Simulation summary

Q: What does rev-vdW-DF2//r2SCAN+rVV10 give for the etch step (*Si)SiCl3 → *SiCl + SiCl2(g) (SiCl2 leaving; once the site has reacted with 2 Cl2) on Si0.5Ge0.5(100)-2×1 capped with one Cl per dimer atom (1.22 nm² surface cell) (remark: r2SCAN+rVV10 missed its lab check on desorption; a better way to the gas may need less; includes the strain of a crowded layer; one random arrangement of the alloy)?
A: The desorption energy of the gaseous product is 0.30 eV.

Task: estimate the transition-state theory on HSE06-D3(BJ)//r2SCAN+rVV10 result for the etch step (*Si)SiCl3 → *SiCl + SiCl2(g) (SiCl2 leaving; once the site has reacted with 2 Cl2) on (2×1) Si(100) with Cl on every dimer atom, one each (1.18 nm² surface cell) (remark: r2SCAN+rVV10 missed its lab check on barriers; includes the strain of a crowded layer).
Answer: log10 of the rate constant of crossing the barrier in s⁻¹ (25 °C) -2.1, log10 of the rate constant of crossing the barrier in s⁻¹ (250 °C) 4.4 and log10 of the rate constant of crossing the barrier in s⁻¹ (600 °C) 7.8